Computed values

When NaTl-type LiCd is calculated with r²SCAN, the ρ_ph(300 K) along the best-conducting direction (r2SCAN, SOC-corrected where applicable) is 8.28 micro-ohm cm.
When V2GaC MAX phase is calculated with r²SCAN, the ρ_ph(300 K) along the best-conducting direction (r2SCAN, SOC-corrected where applicable) is 17.50 micro-ohm cm.